Computed values

r²SCAN molecular dynamics gives the recoil ejection of SiF from the surface of initially clean asymmetric-dimer Si(100)-p(2×2) with HF added to a coverage of 3.4 × 10¹⁴ cm⁻² (T = 0 K, supercell area 1.18 nm², one trajectory following a 8.667 eV outward normal recoil of the whole SiF species, with its Si atom 1.51 Å deeper than the topmost atom and 3 Si–Si bonds to the surface) a z(8.8 fs) − z(0) for SiF of 0.51 Å, a z(19.3 fs) − z(0) for SiF of 1.06 Å, a z(29.8 fs) − z(0) for SiF of 1.50 Å, a z(44.8 fs) − z(0) for SiF of 2.03 Å, a z(61.3 fs) − z(0) for SiF of 2.54 Å and a z(79.3 fs) − z(0) for SiF of 3.03 Å.